Calculated properties

PBEsol predicts that Zn migration along the Σ5 (210)[001] symmetric tilt grain boundary in fcc Al (remark: the same calculation in r2SCAN missed its lab check) has a migration barrier of the pair of substitutional Zn and a vacancy on Al sites (along [001]) of 0.46 eV, a migration barrier of the pair of substitutional Zn and a vacancy on Al sites (along [1-20]) of 0.55 eV, a migration barrier of the Zn interstitial or interstitialcy (along [001]) of 0.46 eV and a migration barrier of the Zn interstitial or interstitialcy (along [1-20]) of 0.83 eV.